Calculated properties

Calculations on Cs2BiF6 (space group P-3m1) with PBEsol yield a lowest optical phonon frequency at Γ (imaginary shown as negative) of 48.34 1/cm.

Calculations on the (010) surface of KRuPb2O6 (space group P21/c) (12.5 Å film) with r²SCAN (remark: doubtful) yield a WF of 5.04 eV.

With HSEsol, we obtain for a (110)-oriented surface of FeRh5Ga4 (space group P4/mmm) (8.4 Å film) a computed VBM–CBM gap of 0.00 eV.

Calculations on Cd(Mn) in Sr3MnN3 (space group Cmcm) (1 in 4) with AM05 (remark: doubtful: it includes the strain energy of another functional's geometry) yield an energy of substitution of 1.99 eV.

Calculations on Ti4O7 (space group P-1) with PBEsol+DMFT yield a largest paramagnetic-state d-shell local moment at long times of 0.551 μB and a highest instantaneous on-site magnetic moment of the d electrons of 1.355 μB.

Calculations on Y4HfN5 (space group I4/m) with r²SCAN yield a unit-cell parameter a of 7.597 Å and a lattice parameter c of 4.811 Å.

With HSE06, we obtain for a (100) film of ScNi2B2C (about 8 Å thick (on the ordered crystal's own axes)) a computed VBM–CBM gap of 0.00 eV.

With r²SCAN, we obtain for Ca(Sr) (next to 7 Zn) in ordered SrMg0.25Zn0.75 (space group Pmm2) (1 in 16) an energy of substitution of -0.02 eV.

With r²SCAN, we obtain for Sb(Se) (site 1 of 9) in ordered HfSe1.8Te0.2 (space group P3m1) (1 in 27) a N(E) within ~0.4 eV of E_F of 0.173 states/eV per atom.

Calculations on Si(Ge) (3-fold site) in Ca3Pt2Rh2Ge4 (space group C2/m) (1 in 12) with r²SCAN yield a N(E) within ~0.4 eV of E_F of 0.371 states/eV per atom.

Calculations on Re(Mg) (4-fold site) in Mg2SiO4 (space group Cmc21) (1 in 12) with r²SCAN+D3(BJ) yield a total magnetization of the cell of 3 μB and a largest local spin magnetic moment μ_spin of 1.647 μB.

With HSE06, we obtain for U2Ir2Tl (space group P4/mbm) a computed VBM–CBM gap of 0.00 eV.

Calculations on V(Cs)^0 in ordered Cs0.5K0.5NaTe (space group P4mm) (24-atom cell) with HSE06 yield a computed widest DOS gap near the Fermi level E_F of 2.628 eV, a computed occupied-unoccupied gap of 0.000 eV and a largest local spin magnetic moment μ_spin of 0.119 μB.

Calculations on Ag2S (space group P212121) with r²SCAN yield a unit-cell parameter a of 4.335 Å, a b of 6.915 Å, a lattice parameter c of 7.322 Å, a calculated density of 7.499 g cm⁻³, an average nearest-neighbour interatomic distance of 2.575 Å and a minimum nearest-neighbour distance of 2.555 Å. When Ag2S (P21/c) is measured, the density is 7.32 g/cm³ (293 K).

With optB86b-vdW, we obtain for ordered Ga0.4Al0.6As0.6Sb0.4 (space group Imm2) (remark: doubtful: it includes the strain energy of another functional's geometry) a ΔH_f of -0.27 eV atom⁻¹.

Calculations on V(Mg)^0 (11-fold site) in Mg8ScPt6 (space group R-3) (30-atom cell) with r²SCAN yield a mean outward NN displacement Δr around the defect of -0.046 Å and a maximum atomic displacement in the host lattice of 0.250 Å.

Calculations on a (10-11)-oriented surface of MgHfO3 (space group R-3) (17.5 Å film) with PBEsol yield an E_vac − E_CBM of 2.51 eV.

With HSE06, we obtain for HfTa5C6 (space group P-3m1) a N(E) within ~0.4 eV of E_F of 0.251 states/eV per atom.

Calculations on SrMg2AuGa (space group I4mm) with LDA (remark: doubtful: it includes the strain energy of another functional's geometry) yield a ΔH_f of -0.50 eV atom⁻¹.

Calculations on Cd(Ag) in AgSe2O5 (space group P-1) (1 in 4) with HSE06+D3(BJ) yield a computed widest DOS gap near the Fermi level E_F of 1.653 eV, a computed occupied-unoccupied gap of 1.452 eV, a total magnetization of the cell of 1 μB and a largest local spin magnetic moment μ_spin of 0.490 μB.

Calculations on a (100)-oriented surface of WMnNi2 (space group I4/mmm) (7.1 Å film) with HSE06 yield a magnetization M of 0.72 μB/atom.

With HSE06, we obtain for a neutral Mg-on-Zn antisite (site 1 of 4) in MgCd2Zn4Te7 (space group R3m) (42-atom cell) a computed widest DOS gap near the Fermi level E_F of 1.807 eV and a computed occupied-unoccupied gap of 1.807 eV.

Calculations on V(Hg)^0 (site 3 of 3) in ordered Hg0.375Zn0.625S0.875Se0.125 (space group P3m1) (48-atom cell) with r²SCAN (remark: doubtful: the moment doesn't fit the electron count, so bands are partly filled on this k-mesh) yield a total magnetization of the cell of 0.618 μB and a largest local spin magnetic moment μ_spin of 0.101 μB.

With rMS-RPBEl, we obtain for La substituting for Ca in Ba2CaMg3 (space group P4/mmm) (1 in 4) an energy of substitution of -0.10 eV.